[GGA-PBE] (100) Co3PdGe4 surface in C2/m, 5.8 Å thick: surface energy = 1.74 J/m2
[r²SCAN] (001) rutile vanadium dioxide surface, 5.7 Å thick (remark: doubtful: it includes the strain energy of another functional's geometry): surface energy = 1.25 J/m2
[r2SCAN+D3(BJ)] (110) CsCl-type LiPb surface, 14.9 Å thick (remark: doubtful: it includes the strain energy of another functional's geometry): surface energy = 0.63 J/m2
[MACE-MPA-0 (machine-learned potential)] (001) cubic CsO4Cl surface in F-43m, 12.1 Å thick: surface energy = 0.07 J/m2
[GGA-PBE] (110) zinc-blende aluminium phosphide surface in F-43m, 11.6 Å thick (remark: doubtful: it includes the strain energy of another functional's geometry): surface energy = 0.90 J/m2
[DFT-LDA] PtNiSi2 in Pmc21, (010) surface, 5.7 Å film: surface energy = 2.42 J/m2
[PET-OMat-S (machine-learned potential)] (001) tetragonal tungsten disilicide surface in I4/mmm, 3.9 Å thick: surface energy = 2.29 J/m2
[DFT-LDA] (001) rock-salt hafnium monocarbide surface in Fm-3m, 9.3 Å thick (remark: doubtful: it includes the strain energy of another functional's geometry): surface energy = 2.15 J/m2; vs observed: HfC (phase not stated): mean surface energy 1.825 J/m² (1773 K, multiphase equilibrium)
[GGA-PBE] zircon-type ScPO4 in I41/amd, (110) surface, 4.7 Å film (remark: doubtful: it includes the strain energy of another functional's geometry): surface energy = 0.69 J/m2
[GGA-PBEsol] (0001) Ni3Sn surface in P6_3/mmc, 4.2 Å thick: surface energy = 1.64 J/m2
[GGA-PBEsol] (11-20) CuAl3 surface in R-3m, 4.3 Å thick (remark: doubtful: it includes the strain energy of another functional's geometry): surface energy = 1.37 J/m2
[WC] (100) hafnium titanate surface in C2/m, 15.2 Å thick (remark: doubtful: it includes the strain energy of another functional's geometry): surface energy = 1.12 J/m2
[EAM (force field)] (110) MoTi surface in Pm-3m, 11.1 Å thick: surface energy = 1.69 J/m2
[MACE-MPA-0 (machine-learned potential)] (100) NiAgCu2 surface in I-4m2, 3.7 Å thick: surface energy = 1.15 J/m2
[rev-vdW-DF2] (11-20) hexagonal tungsten mononitride surface in P-6m2, 4.3 Å thick (remark: doubtful: it includes the strain energy of another functional's geometry): surface energy = 2.31 J/m2
[RPBE+D3] Ag in Fm-3m, (110) surface, 11.7 Å film (remark: doubtful: it includes the strain energy of another functional's geometry): surface energy = 1.38 J/m2; vs observed: Ag (Fm-3m): mean surface energy 1.14 J/m² (crystal-vapor)
[DFT-LDA] (100) TiBrCl surface in P4/nmm, 11.0 Å thick: surface energy = 0.34 J/m2
[RPBE] (100) D022 titanium trialuminide surface, 5.7 Å thick (remark: doubtful: it includes the strain energy of another functional's geometry): surface energy = 1.67 J/m2
[r²SCAN] (100) SnSiO4 surface in I-4, 7.9 Å thick: surface energy = 0.45 J/m2
[MEAM (force field)] hcp Pb in P63/mmc, (0001) surface, 5.8 Å film: surface energy = 0.34 J/m2; vs observed: Pb (Fm-3m): mean surface energy 0.56 J/m² (generally measured just below melting point)
[GGA-PBEsol] (100) T′-lanthanum cuprate surface, 4.0 Å thick (remark: doubtful: it includes the strain energy of another functional's geometry): surface energy = 1.16 J/m2
[GGA-PBEsol] MgZnO2 in P3m1, (11-20) surface, 4.9 Å film: surface energy = 1.28 J/m2
[GGA-PBEsol] rock-salt MgS in Fm-3m, (001) surface, 7.8 Å film: surface energy = 0.51 J/m2
[vdW-DF-cx] (100) IrCuAl4 surface in I422, 9.1 Å thick (remark: doubtful: it includes the strain energy of another functional's geometry): surface energy = 1.85 J/m2
[SevenNet-0+D3(BJ) (machine-learned potential)] GaAlO3 in Cc, (010) surface, 11.2 Å film: surface energy = 1.15 J/m2
[GGA-PBEsol] alpha-cristobalite SiO2 in P41212, (001) surface, 5.3 Å film: surface energy = 2.32 J/m2; vs observed: SiO2 (phase not stated): mean surface energy 0.307 J/m² (silica)
[GGA-PBEsol] (11-20) GeSiCSn surface in R3m, 9.4 Å thick (remark: doubtful: it includes the strain energy of another functional's geometry): surface energy = 1.24 J/m2
[PBE+U] (100) CdZn2S3 surface in I-4m2, 5.9 Å thick (remark: doubtful: it includes the strain energy of another functional's geometry): surface energy = 0.44 J/m2
[r²SCAN] (110) TiRu2Al surface in P4/mmm, 8.5 Å thick: surface energy = 2.59 J/m2
[GGA-PBE] TaWMo in I4mm, (100) surface, 9.5 Å film (remark: doubtful: it includes the strain energy of another functional's geometry): surface energy = 3.82 J/m2
[r2SCAN+rVV10] (100) ε-Cu3Sn surface in Pmmn, 8.5 Å thick (remark: doubtful: it includes the strain energy of another functional's geometry): surface energy = 1.22 J/m2
[GGA-PBEsol] (11-20) Si3CGe2 surface in P3m1, 9.1 Å thick (remark: doubtful: the reference from which the result counts may be unsound): surface energy = 0.61 J/m2